Simulation summary

diamond cubic Si (Fd-3m), N on Si's site next to Se on Si's site, in its lowest form at each charge / hybrid DFT (HSE06) (remark: a charge isn't stable at this strain) / change in defect formation energy at -2% biaxial strain in the (001) plane, most favorable orientation, charge state 0 -360 meV / change in defect formation energy at +2% biaxial strain in the (001) plane, most favorable orientation, charge state 0 187 meV